First-principles data

r2SCAN+rVV10 predicts that the reaction Mo(CO)6 → MoC6O6(NH2)* (in which the surface's Si-N bond parts, with what it took from the surface in brackets) at a full inhibitor layer of HCOOH (bound by HCOOH + NH2* → CHO2* + NH3; 4.3 per nm²), less one molecule per cell, on amorphous Si$_3$N$_4$ film surface with NH$_2$ and NH site densities of 4.3 and 4.3 nm⁻², respectively (1.16 nm² supercell) (remark: not checked against measurements; its edge-sharing tetrahedra may be unusually reactive; one patch of a glass that a learned potential made; the slab has a lower form) has an energy change of reaction from isolated reactants to adsorbed products of -0.80 eV.
detailed balance with unit sticking on optB88-vdW//rev-vdW-DF2 gives Mo(acac)3 adsorbed on Mo(110) (acac: acetylacetonate) (remark: the same calculation in rev-vdW-DF2 missed its lab check on binding energies) a desorption rate constant at 200 °C, log10(k/s⁻¹) of -46.7, a desorption rate constant at 300 °C, log10(k/s⁻¹) of -34.3 and a desorption rate constant at 400 °C, log10(k/s⁻¹) of -25.7.
LAK on r2SCAN geometries predicts that an O atom (bonded to 4 Zn; 3.46 Å from the defect) at an O vacancy (charge 0; the missing O was bonded to 1 Ga and 3 Zn; nearest metals Zn at 1.5 Å, Ga at 1.7 Å, Zn at 1.8 Å, Zn at 2.5 Å and Ga at 3.3 Å) in amorphous Ga-Zn oxide (Ga:Zn = 1:1) (remark: such values missed their lab check; a learned potential made the glass) has a C_Q(¹⁷O) of 1.69 MHz.
ωB97X-D3(BJ) predicts that the transition state of the gas-phase oxygen transfer Ru(C6H6) + N2O → RuO(C6H6) + N2 (along the singlet reaction coordinate) has an imaginary frequency magnitude of 118 1/cm, a ruthenium–nitrogen interatomic distance (shorter additional reactant–reactant bond) of 1.82 angstrom, a Mayer bond order of the shorter additional Ru-N bond between the two reactants of 1.23, a Ru–N bond length for the longer additional bond between the two reactants of 2.73 angstrom, a Ru–N Mayer bond order (longer extra bond linking the reactants) of 0.19 and a q$_{Hirshfeld}$ (first reactant fragment) of 0.54 e.
rev-vdW-DF2//r2SCAN+rVV10 gives the reaction H(surface) + 1/2 Cl2(g) → Cl(surface) + 1/2 H2(g) on (2×1)-reconstructed Si(100) with one H on every dimer atom after H→Cl exchange of 5.1 per nm² (1.18 nm² surface cell) (remark: r2SCAN+rVV10 missed its lab check on metals) a mean ΔE$_{rxn}$ from zero up to this coverage of -1.68 eV.
transition-state theory on optB88-vdW//r2SCAN+rVV10 gives the reaction [I]* + HfCl4 → Cl* + [I]HfCl3* at a full inhibitor layer of iodoethane (bound by EtI → C2H5* + I*; 1.7 per nm²), less one molecule per cell, on amorphous HfO$_2$ with 6.7 OH/nm² (surface cell area 1.19 nm², p = 10 Pa) (remark: not checked against measurements; in the adsorbed product the ligand only bridges to the surface; one patch of a glass that a learned potential made; the product can fall back, so it assumes a further step that takes 1 s; with estimated vibrations) a log10 of the net rate per site in s⁻¹ at 150 °C, for this reaction in the absence of competing ones of -10.5, a log10 of the net rate per site in s⁻¹ at 250 °C, for this reaction in the absence of competing ones of -6.3 and a log10 of the net rate per site in s⁻¹ at 350 °C, for this reaction in the absence of competing ones of -4.9.
r2SCAN meta-GGA gives an O atom (bonded to 1 In, 2 Ga and 1 Zn; 2.99 Å from the defect) at interstitial H (charge -1; as a hydroxyl; nearest metals Zn at 2.3 Å, Zn at 2.5 Å, In at 2.6 Å, In at 2.6 Å and In at 2.9 Å) in amorphous In-Ga-Zn oxide (In:Ga:Zn = 3:1:2) (remark: not checked against measurements; a learned potential made the glass; it may ionize in a larger cell; metals trap two of the electrons, and in HSE06 such forms are almost never as stable as charge +1; without the cell's charged background, about 0.2 eV higher per unit of positive charge; with the core hole its sign may differ) an O 1s BE shift (initial state only) vs. mean O BE of the defect-free film of -0.58 eV and an O 1s binding energy shift without final-state effects, relative to the same atom in the absence of the defect of -0.04 eV.
ωB97M-V//ωB97X-D3(BJ) gives the gas-phase dissociative electron attachment e⁻ + Mo(CO)3(PMe3) → Mo(CO)2(PMe3)⁻ + CO (remark: not checked against measurements) a thermochemical onset at 0 K of 1.10 eV.
optB88-vdW//rev-vdW-DF2 gives *SiH$_2$CH$_3$ → *CH$_3$ + *SiH$_2$ on the Si-terminated (112) facet of tetragonal-phase WSi$_2$ (remark: the same calculation in rev-vdW-DF2 missed its lab check) a forward barrier E$_a$,fwd, referenced to the adsorbed reactant of 0.99 eV.
r2SCAN on HSE06 geometries predicts that the B-N pair ($\mathrm{B_{Ga}}$–$\mathrm{N_{i}}$) in wurtzite GaN (space group P6$_3$mc) (charge +2, spin 1/2, about Cs symmetry, nucleus: N with 1 N at 1.39 Å and 2 Ga at 2.00 to 2.01 Å, 1.39 Å from the atom with the most spin, mean of 2 alike) (remark: in a test radical the isotropic part was over 25% off the all-electron value) has a ¹⁴N Fermi contact hyperfine constant of 7.23 MHz and a ¹⁴N anisotropic hyperfine constant b (A∥ = a + 2b) of 6.88 MHz.
DFT (PBEsol) predicts that cubic zinc-blende Al$_{0.75}$Sc$_{0.25}$N with 8.33% of the cations substituted by In (stress-free, Al$_{32}$Sc$_{12}$In$_4$N$_{48}$ SQS supercell, one configuration) (remark: not checked against measurements) has a lattice parameter a of 4.542 angstrom.
B2GP-PLYP-D3(BJ)//ωB97X-D3(BJ) gives dissociative electron capture by gaseous BFI$_2$ to give BI$_2$⁻ and atomic fluorine (remark: not checked against measurements) a thermochemical onset at 0 K of 5.09 eV.